r2SCAN run on Al2MgO10Si3 (P-1, No. 2) finished: computed band-gap energy = 6.15 eV
HSE06 run on CdHf2N4Sr (R-3m, No. 166) finished: computed band-gap energy = 1.77 eV
r2SCAN+rVV10 run on Al2N4OSiW (P3m1, No. 156) finished: computed band-gap energy = 0.61 eV
PBEsol run on LiAuGa (P63/mmc) finished: computed band-gap energy = 0.00 eV
r2SCAN run on AlSiY (P-6m2, No. 187) finished: computed band-gap energy = 0.00 eV
r2SCAN run on Be2GeN4Zr (I-42m, No. 121) finished: computed band-gap energy = 3.23 eV
r2SCAN+U run on CuO3Ti (P1, No. 1) finished: computed band-gap energy = 1.19 eV
r2SCANh run on AlAs2Li (Pca2_1, No. 29) finished: computed band-gap energy = 2.02 eV
HSE06 run on ZnPd3Se4 (P-43n) finished: computed band-gap energy = 0.07 eV
HSE06 run on As3S3SeSi3W2 (P-6, No. 174) finished: computed band-gap energy = 1.40 eV
an optimally tuned hybrid with spin-orbit coupling run on Ca10F16Se3 (Pmm2, No. 25) finished: computed band-gap energy = 3.02 eV
r2SCAN run on Cd4Pr2Ru (P4/nmm, No. 129) (remark: 4f levels left out) finished: computed band-gap energy = 0.00 eV
HSE06 run on In2O5Si2 (Pbcn, No. 60) finished: computed band-gap energy = 0.84 eV
HSE06 run on BaO7P2Pt (C2/c, No. 15) finished: computed band-gap energy = 4.26 eV
HSE06 run on Mo2CF2 (P-3m1) finished: computed band-gap energy = 1.87 eV
HSE06 run on ordered BeIn0.5Ga1.5SnAs4 (P-4, No. 81) finished: computed band-gap energy = 1.19 eV
DD-RSH-CAM with spin-orbit coupling run on Ge4HgTe5 (P3m1, No. 156) finished: computed band-gap energy = 0.62 eV
DD-r2SCANH with spin-orbit coupling run on pyrochlore O7Ti2Y2 finished: computed band-gap energy = 4.96 eV
r2SCAN+rVV10 run on O8PbSn3 (C222, No. 21) finished: computed band-gap energy = 1.42 eV
r2SCAN run on GaN2OP (P2_1, No. 4) finished: computed band-gap energy = 4.59 eV
HSE06 run on AlAs4Ca4Na (Cm, No. 8) finished: computed band-gap energy = 1.58 eV
r2SCAN run on AsNaSiTe (Pca2_1, No. 29) finished: computed band-gap energy = 1.76 eV
DD-r2SCANH with spin-orbit coupling run on Cs2GeMgTe4 (C2, No. 5) finished: computed band-gap energy = 2.47 eV
r2SCAN+U run on Co3La5NbO13 (P2_1, No. 4) finished: computed band-gap energy = 2.14 eV